Simulation summary

[DFT (PBEsol)] BaAlGaB2O7 in R3 (remark: doubtful: the cell and its end members may not have kept one structure): energy of mixing from BaGa2B2O7 and BaAl2B2O7 in the R32 structure = -2.276 meV/atom
[DFT (PBEsol)] Sr3PtO4 (strontium platinum oxide) in I4/mmm: formation energy = -2.21 eV/atom
[PET-OMAD-S (machine-learned potential)] Cd2Pb3S3Se2 in Imm2: lowest optical phonon at the zone centre (negative if imaginary) = -39.36 cm⁻¹
[HISS] Ti3S3Se2Te in R3 (remark: doubtful): computed band gap = 0.21 eV
[PET-MAD-S 1.6 (machine-learned potential)] intermetallic CdLaYAl in F-43m: volume = 26.9 Å³/atom
[DFT (PBEsol)] Sr4As2ClBr in P2/m, -1% (100) biaxial strain: volume = 30.7 Å³/atom
[DFT (PBEsol)] In7NAs6 in R3m, lattice fixed to that of In7NP6: density of states within about 0.4 eV of the Fermi level = 0.074 states/eV per atom
[r2SCAN meta-GGA] Hf2InAl in I-4m2: formation energy = -0.30 eV/atom